Computed values

crystal; method; remark; reaction energy (each species adsorbed separately) [eV]
the reaction SiF3CH3* → CH3* + SiF3* on Mo(110); rev-vdW-DF2; not checked against measurements; -1.09